Computed values

Compound	Space group	Case	Functional	Computed width of the largest electronic gap close to EF [eV]	Computed E_gap (HOMO-LUMO) [eV]	measured
BiSeI	Pnma	neutral Se interstitial, 24-atom cell	DFT (LDA)	0.854	0.854	undoped BiSeI (Pnma): optical gap 1.3 eV (light polarised E parallel to c)